DFT results

PBEsol predicts that Sb substituting for Sn (8-fold site) in Co3Sn2S2 (R-3m) (1 in 8) has an electronic density of states near the Fermi level (within about 0.4 eV) of 0.581 states/eV per atom, a spin polarisation in the vicinity of the Fermi level of 12.36 %, a net magnetic moment of the simulation cell (spin only) of 4 Bohr magnetons and a maximum local spin moment of 0.345 Bohr magnetons. rev-vdW-DF2 predicts that a sheet of CoBi2Se4 (R-3m) (1 layer) has a formation enthalpy of -0.18 eV atom⁻¹. PBEsol predicts that a (111) film of Cu (about 8 Å thick, with Co for the outermost Cu) has a net magnetic moment μ of 0.80 μ_B/atom. PET-MAD-S 1.6+D3(BJ) (machine-learned potential) predicts that In3PAsSb (P3m1) has a cell volume per atom of 29.1 Å³ per atom.